- h-BN (P6₃/mmc), silicon–magnesium defect pair (Si_B–Mg_B), at the measured lattice, charge 0, atom: Mg with 4 N at 1.89 to 2.30 Å, part of the defect: r2SCAN ΔSCF (remark: such values missed their lab check, which had only other elements; the frozen core may make Mg's shifts 10 to 20% too large) Mg 2p XPS chemical shift vs. Mg on the B site (q = -1) 1.45 eV, Mg 2p BE shift due to initial-state effects, relative to the Mg-on-B defect at q = -1 1.42 eV, final-state contribution to the Mg 2p core-level shift relative to Mg on the B site in charge state -1 0.03 eV